Crystal & Space group & Theory & Result \\
\hline
TlSnNb2S4(0001) slab & P-3m1 & PBEsol & surface energy per unit area 0.06 J m-2 \\
Mg3Te2I2(0001) slab & P-3m1 & r²SCAN & VBM depth below vacuum 5.69 eV \\